Calculated properties

hydroxylated α-cristobalite SiO2(101) (single silanols, 4.9 OH/nm²), O atom (in C4H12NO3Si; bonded to O and C; accepting an H bond from O) of the adsorbed product of the step O-SiH2(NEt2)* + O3 → O-SiH2(NEtCHMe-OOOH)* (earlier: SiH2(NEt2)2 binds at O-H and loses NEt2 as HNEt2), coverage 0.61 per nm² by HSE06 ΔSCF on r2SCAN+rVV10 geometries (remark: its lab check passed, but had no case like this; the product may have lower forms; less sure, as electrons probably drifted into a level that the hole pulls down) → core-level O 1s binding energy (from the vacuum level of the adsorbate-free surface, calibrated to one measured line) 539.23 eV, core-level O 1s binding-energy shift (relative to the substrate's own line) 1.28 eV
gaseous GaMe2(OEt), name: ethoxodimethylgallium by binary-encounter-Bethe (BEB) theory on G0W0 levels//ωB97X-D3(BJ) (remark: not checked against measurements) → total electron-impact ionization cross section at 70 eV 17.2 Å², total electron-impact ionization cross section at 100 eV 17.0 Å², total electron-impact ionization cross section at 200 eV 13.8 Å², total electron-impact ionization cross section at 500 eV 8.39 Å², total electron-impact ionization cross section at 1000 eV 5.21 Å²
α-aluminum(III) oxide, interstitial ruthenium (Ru(i)), charge +3, spin 1/2, about C1 symmetry, nucleus: Al with 6 O at 1.80 to 2.12 Å, 3.49 Å from the atom with the most spin by DFT-HSE06 (remark: the isotropic part lacks core polarization) → isotropic ²⁷Al hyperfine coupling a 7.20 MHz, axial ²⁷Al hyperfine coupling b (A∥ = a + 2b) 1.01 MHz
hexagonal La2O3(0001) hydroxylated to 10.0 OH/nm², reaction O-H* + O-AlMe2* → (O)2AlMe* + CH4 (later ligand exchange; following O-H* + AlMe3 → O-AlMe2* + CH4; the grafted Al is bonded to one O and one OH of the surface), 1.20 nm² cell by transition-state theory on ωB97M-V//r2SCAN+rVV10 (remark: r2SCAN+rVV10 missed its lab check on barriers; may be largely strain; other bonds change too) → log10 of the rate constant of crossing the barrier in s⁻¹ (100 °C) -4.6, log10 of the rate constant of crossing the barrier in s⁻¹ (200 °C) -1.0, log10 of the rate constant of crossing the barrier in s⁻¹ (300 °C) 1.3, log10 of the rate constant of crossing the barrier in s⁻¹ (400 °C) 2.9
monoclinic zirconium(IV) oxide in P2_1/c, scandium-vacancy pair (Sc(Zr)–V(O)), charge +2, spin 1/2, on the O site with 3 Zr at a mean 2.09 Å, about C1 symmetry, nucleus: Zr with 6 O at 2.03 to 2.26 Å, 3.61 Å from the atom with the most spin by DFT-HSE06 → net spin on the atom (in its Voronoi cell) -0.001 electrons, net d spin on the atom (in its PAW sphere) -0.001 electrons
GaAlSb2 in P-4m2, Bi on Al's site, an ordered alloy by G0W0 from r2SCAN + r2SCAN+rVV10 relaxation energies (remark: spin-orbit coupling matters here, and is left out; a charge may not be stable; not converged with the cell's size; not checked against measurements) → transition level above valence band (+2/+1) 0.19 eV
Ir(CH2CHCH2)(CO)3* dissociation to Ir(CH2CHCH2)(CO)2* + CO* on CO-precovered Ir(211) (7.7 CO nm⁻²), 1.82 nm² cell by harmonic transition-state theory on optB88-vdW//rev-vdW-DF2 (remark: the same calculation in rev-vdW-DF2 missed its lab check on clean surfaces' barriers; may be too fast, as any rise to the separated fragments isn't counted) → log10 of the reaction probability per collision from the gas (300 °C, if the layer doesn't block it) 0.0
a 6-atom In cluster on bare InP(110), lowest form found, unreacted with the surface by r2SCAN+rVV10 (remark: this method missed its lab check; the flat form isn't level) → binding energy per atom against isolated adatoms (positive if bound) 0.40 eV, energy to detach one atom as an isolated adatom 0.64 eV, binding energy per atom against free atoms (positive if bound) 2.52 eV, energy to split into adsorbed clusters of 4 and 2 atoms 0.98 eV, energy to split into adsorbed clusters of 3 and 3 atoms 0.89 eV
amorphous InGaZnO4 with 6.9 OH per nm², surface Zn atom (bonded to 4 O; 2.6 Å below the adsorbate-free surface's top heavy atom) beside the adsorbed product of the step O-BCl2* + H2O → O-BCl(OH)* + HCl (earlier: BCl3 binds at O-H and loses Cl as HCl), coverage 0.86 per nm² by HSE06 ΔSCF on r2SCAN+rVV10 geometries (remark: its lab check passed, but had no case like this; one small patch, and a learned potential made the glass; the surface is metastable, as it has a lower form; its calibration, in a metal, may not carry over; the product may have lower forms) → core-level Zn 2p3/2 binding energy (from the vacuum level of the adsorbate-free surface, calibrated to one measured line) 1026.19 eV
aqueous cleavage of the Si-O bond of Si(OH)2-O in the ring Si(OH)2O(SiH2O) (a cluster model of strained SiO2) by two HF, 3 further explicit waters, etchant at 1 mol/L, its parts already together, an alternative to the lowest path found, associative path by DLPNO-CCSD(T)/CBS//B3LYP-D4 plus ωB97M-V/SMD solvation (remark: this method missed its lab check) → Gibbs energy barrier at 25 °C (largest rise from the reactants or any minimum reached first) 48.9 kJ/mol
individual As atom on an uncovered GaAs(110) substrate by r2SCAN+rVV10 (remark: not checked against measurements) → adsorption energy from the free atom (negative if bound) -1.979 eV
wurtzite GaN in P63mc, Ca on Ga's site next to P on N's site, net spin 0 μB at charge +1 and 1 μB at charge 0, in a metastable form at charge +1 by DFT-r2SCAN (remark: it has rearranged away from the named sites; one vibration describes it poorly; such values missed their lab check) → effective phonon energy (charge +1, along the +1/0 configuration coordinate) 33 meV, effective phonon energy (charge 0, along the +1/0 configuration coordinate) 25 meV
periclase (magnesium monoxide), gallium-scandium pair (Ga(Mg)–Sc(Mg)), in its lowest form at each charge by DFT-r2SCAN (remark: not checked against measurements) → lowest principal value of the elastic dipole (positive if it expands the crystal) (charge 0) 10.5 eV, middle principal value of the elastic dipole (positive if it expands the crystal) (charge 0) 15.4 eV, highest principal value of the elastic dipole (positive if it expands the crystal) (charge 0) 20.1 eV
clean Mo(110) surface, band of the rock of CH3 bonded to three Mo (mixed with the symmetric Mo-C stretch of CH3 bonded to three Mo; the lower in wavenumber of 2 such; one mode per cell) at the reacting site after the step GaMe3 → GaMe2* + Me*, 1.1 nm² cell by DFT-PBEsol (remark: not checked against measurements; the product may have lower forms) → infrared intensity (per cell, field normal to the surface) 0.2 km/mol
SiO2 on Si0.75Ge0.25(110) strained to Si, O atom (bonded to 2 Si at 1.59 to 1.72 Å with an angle of 133°; 2.3 Å from the defect's centre; 1.2 Å into the amorphous SiO2 from the interface) at interstitial H (charge -1; 0.1 Å into the Si0.75Ge0.25 from the interface) in a stack by PBEsol ΔSCF on HSE06 geometries (remark: atoms' shifts narrowly missed their lab check; one small model of the interface) → core-level O 1s binding-energy shift (relative to the same atom without the defect) -1.11 eV, initial-state part of the O 1s shift (relative to the same atom without the defect) -1.10 eV, final-state (screening) part of the O 1s shift (relative to the same atom without the defect) -0.01 eV
zircon-type ZrSiO4, substitutional phosphorus impurity at the silicon site (P(Si)), charge 0, spin 1/2, about Cs symmetry, nucleus: O with 1 P at 1.52 Å and 2 Zr at 2.28 to 2.31 Å, 2.28 Å from the atom with the most spin by DFT-HSE06 (remark: this charge is never the stable one) → isotropic ¹⁷O hyperfine coupling a 6.99 MHz, axial ¹⁷O hyperfine coupling b (A∥ = a + 2b) -0.75 MHz, quadrupole coupling eQVzz/h of ¹⁷O -5.31 MHz, field-gradient asymmetry η 0.37, net spin on the atom (in its Voronoi cell) 0.037 electrons, net s spin on the atom (in its PAW sphere) -0.001 electrons
Ga-Zn-O in the amorphous phase (Ga:Zn at. ratio 2:1), Ga atom (neighbours O at 1.90, 1.98, 2.00 and 2.04 Å; H at 1.57 Å; nearest metal Ga at 2.89 Å; 1.57 Å from the defect) at interstitial H (charge -1; as H on metal; nearest metals Ga at 1.6 Å, Ga at 2.5 Å, Ga at 2.9 Å, Ga at 3.0 Å and Ga at 3.2 Å) by HSE06 on r2SCAN geometries (remark: such values missed their lab check; a learned potential made the glass; usually not the lowest form at this charge) → quadrupole coupling C_Q of ⁷¹Ga -34.6 MHz, field-gradient asymmetry η 0.81
4H-carborundum, aluminum-fluorine pair (Al(Si)–F(C)), 4H polytype, charge +1, spin 1/2, on the hexagonal site of Si and the quasi-cubic site of C, about Cs symmetry, nucleus: Si with 4 C at 1.84 to 1.90 Å, 3.15 Å from the atom with the most spin by DD-PBE0 on HSE06 geometries (remark: this charge is never the stable one) → net spin on the atom (in its Voronoi cell) 0.019 electrons
the reaction Co(cyclo[C(CHCH3)CHCHCHCH])(EtCp)* → Co(EtCp)* + cyclo[C(CHCH3)CHCHCHCH]* on Co/Si-terminated CoSi2(110) by rev-vdW-DF2 → Co-C distance in the transition state (breaking bond) 2.64 Å, magnitude of the transition state's imaginary frequency (rigid slab) 161 cm-1, net Bader charge on the adsorbate in the transition state -1.23 e, zero-point correction to the forward barrier -0.06 eV
Ge4Se3S in P-1, substitutional iridium impurity at the germanium site (Ir(Ge)), an ordered alloy, on the 2i site with 1 S + 2 Se neighbours at a mean 2.53 Å by r2SCAN+rVV10 with HSE06 band edges (remark: spin-orbit coupling matters here, and is left out; less sure for a partly filled d or f shell; a charge may not be stable) → transition level above valence band (-2/-3) 1.15 eV, transition level below conduction band (-2/-3) 0.31 eV
amorphous Ga2O3, Ga atom (bonded to 5 O at 1.82 to 1.99 Å), defect-free, quenched sample 5 by LAK on r2SCAN geometries (remark: such values missed their lab check; a learned potential made the glass) → quadrupole coupling C_Q of ⁷¹Ga 6.8 MHz
the aqueous cleavage of the Si-Br bond of Si(SiH3)3-Br (a cluster model of silicon after a halogen's etch) by F⁻, 1 further explicit water, etchant at 1 mol/L, associative path by ωB97M-V/C-PCM//B3LYP-D4 (remark: this method missed its lab check; no saddle was found, so a constrained structure stands in for it; in ωB97M-V/SMD it lies below a neighboring minimum, so is no barrier from that side; with so few waters the separated reactants lie too high, so the etchant seems too reactive) → Gibbs energy of the first transition state relative to the separated reactants (Si-F forms, 25 °C) 20.6 kJ/mol
gas-phase reaction Ru(cyclo[CHCHCHCHN])(EtCp) + Si(NH2)4 → Ru(cyclo[CHCHCHCHN])(NH2) + Si(NH2)3(cyclo[C(CH2CH3)CHCHCHCH]), second reactant: a molecular model of an amino group; surface modeled: silicon nitride by transition-state theory with Eckart tunneling on r2SCAN-D4//ωB97X-D3(BJ) (remark: not checked against measurements) → log10 of the rate constant in cm³ molecule⁻¹ s⁻¹ (100 °C, high-pressure limit) -56.1, log10 of the rate constant in cm³ molecule⁻¹ s⁻¹ (200 °C, high-pressure limit) -45.8, log10 of the rate constant in cm³ molecule⁻¹ s⁻¹ (300 °C, high-pressure limit) -39.4, log10 of the rate constant in cm³ molecule⁻¹ s⁻¹ (400 °C, high-pressure limit) -35.8
indium monoarsenide (InAs) in F-43m, in hydrostatic tension by DFT-r2SCAN → shortest In-As distance (among the unstrained crystal's neighbours, at the highest stress) 3.02 Å, longest In-As distance (among the unstrained crystal's neighbours, at the highest stress) 3.02 Å
CoCl(CO)3···SiCl3CH2CHCH2 product complex formed by gas-phase ligand exchange between Co(CH2CHCH2)(CO)3 and SiCl4, singlet by ωB97X-V → total Hirshfeld charge on the first reactant's atoms 0.22 e
reaction Mo(cyclo[CCHCHCHCH])* → Mo* + cyclo[CCHCHCHCH]* on Si-terminated hexagonal MoSi2(10-11) by harmonic transition-state theory on rev-vdW-DF2 (remark: this method missed its lab check on barriers; DFT didn't follow the whole path) → log10 of the forward rate constant in s⁻¹ (200 °C) -8.9, log10 of the forward rate constant in s⁻¹ (300 °C) -5.0, log10 of the forward rate constant in s⁻¹ (400 °C) -2.2, log10 of the backward rate constant in s⁻¹ (300 °C, per site at unit coverages) 8.0
Si-rich a-SiN:H with 13 at.% H (Si52N56H16 model), reaction Si-Si + NH3 → Si-NH2 + H-Si of one molecule with one Si-Si bond, at one 2.43 Å bond picked for a low transition state, with the attacked Si bonded to 3 N and 1 Si, and the leaving Si to 1 H, 2 N and 1 Si at angles of 106°, 110° and 117° to the bond by r2SCAN+rVV10 (remark: not checked against measurements; the glass is a bond-switching model) → energy of the molecule beside the bond before it reacts (relative to the free gas and the empty glass) -0.39 eV
H-terminated Si(100)-(2×1) (one H per dimer atom), band of the Hf-N stretch of N bonded to two C and Hf (mixed with the rock of CH3 bonded to C; 3 modes per cell) at the reacting site after the step Si-H* + Hf(NEtMe)4 → Si-Hf(NEtMe)3* + HNEtMe, 1.2 nm² cell by DFT-PBEsol (remark: the product may have lower forms) → mean length of the stretching bonds 2.006 Å
HfZrO4 in Pc, La on Zr's site next to a vacancy of O, on the O site with 1 Hf + 2 Zr neighbours at a mean 2.11 Å, net spin 0 μB at charge +1 and 1 μB at charge 0 by DFT-r2SCAN → mass-weighted displacement ΔQ between the charge states (+1/0) 2.91 amu^½ Å, largest displacement of an atom between the charge states (+1/0) 0.28 Å
Al3Hf in I4/mmm, 0.2 at.% excess Al, D022 structure by r2SCAN + transition-state theory with r2SCAN vibrations (remark: this method missed its lab check on diffusion in compounds; a lower path may exist) → Arrhenius activation energy at 300 °C of the net-transport (not tracer) diffusivity of Hf (in the basal plane) 3.36 eV, log10 of the net-transport (not tracer) diffusivity of Hf in cm²/s at 100 °C (in the basal plane) -48.1, log10 of the net-transport (not tracer) diffusivity of Hf in cm²/s at 300 °C (in the basal plane) -32.4, log10 of the net-transport (not tracer) diffusivity of Hf in cm²/s at 400 °C (in the basal plane) -28.0, prefactor of the net-transport (not tracer) diffusivity of Hf (in the basal plane) 0.001 cm²/s, activation volume of the net-transport (not tracer) diffusivity of Hf (in the basal plane) 0.81 atomic volumes
the reaction Hf(NH2)Br2* → HfBr2* + NH2* on Hf/N-terminated HfN(100) by optB88-vdW//rev-vdW-DF2 (remark: this method puts whole depositions too far uphill) → reaction energy (each species adsorbed separately) 0.48 eV
bare Ti(0001), surface Ti atom (bonded to H and 9 Ti; level with the adsorbate-free surface's top heavy atom; one of 2 alike) beside reacted EtSH (split into C2H5S (on Ti) and H (on Ti)), coverage 0.84 per nm² by r2SCAN on r2SCAN+rVV10 geometries (remark: other products may be lower) → Bader charge of Ti (ground state) 0.25 e, Bader charge of Ti (with the core hole, counting its charge) -0.51 e